Calculated properties

At the PET-OMat-S (machine-learned potential) level, the CoVSi(001) surface [Pnma] (13.5-Å-thick slab) shows a surface energy of 2.82 J/m². At the r2SCAN+rVV10 level, the (010) surface of Mo3Ag [Cmmm] (6.5 Å film) shows a surface energy of 2.60 J/m². At the PET-OMat-S (machine-learned potential) level, the Sn6Cu3AuCo2(11-20) surface [P312] (10.6-Å-thick slab) shows a surface energy of 0.77 J/m². According to BEEF-vdW, the (001) surface of Ga4SiO8 [C2/m] (7.5 Å film) (remark: doubtful: it includes the strain energy of another functional's geometry) has a surface energy of 1.14 J/m². At the r2SCAN+rVV10 level, the ZnAgMn(110) surface [P4/nmm] (5.9-Å-thick slab) shows a surface energy of 1.87 J/m². According to r2SCAN+rVV10, the CoCu2Br4(101) surface [I-42m] (9.9-Å-thick slab) has a surface energy of 0.25 J/m². At the DFT (LDA) level, the Ni2BaSi(100) surface [Pmmn] (8.0-Å-thick slab) (remark: doubtful: it includes the strain energy of another functional's geometry) shows a surface energy of 1.32 J/m². At the DFT-HSE06 level, the Sn4AgAuPd2(10-10) surface [P-3m1] (10.8-Å-thick slab) (remark: doubtful: it includes the strain energy of another functional's geometry) shows a surface energy of 0.83 J/m².